Calculated properties

pristine (010) facet of Pnma NiSi (smallest lattice constant b), surface Ni atom (bonded to 4 Si, and to Cl of the adsorbate; 0.3 Å above the adsorbate-free surface's top heavy atom; one of 2 alike) beside reacted SnCl4 (split into Cl2Sn (on Ni and Si) and 2 × Cl (on Si)), coverage 0.89 per nm²
functional: r²SCAN ΔSCF on r²SCAN+rVV10 geometries
remark: its lab check passed, but had no case like this; the thin slab distorts; the surface is metastable, as it has a lower form; its calibration, in a metal, may not carry over; other products may be lower
Ni 2p3/2 binding energy (referenced to the Fermi level, calibrated to one measured line): 852.82 eV

bare NiAl(110), surface Ni atom (bonded to 6 Al and 4 Ni, and to C of the adsorbate; 0.1 Å below the adsorbate-free surface's top heavy atom) beside intact adsorbed CF3COOH, coverage 1.08 per nm²
functional: RPBE ΔSCF on r²SCAN+rVV10 geometries
remark: its lab check passed, but had no case like this
Ni 2p3/2 binding energy (referenced to the Fermi level, calibrated to one measured line): 853.06 eV
Ni 2p3/2 binding energy shift relative to the substrate peak: 0.19 eV